DFT-r2SCAN gives AlGa₂Cu₂Sr (Cmcm, no. 63) a DOS at EF of 0.20 per eV per atom.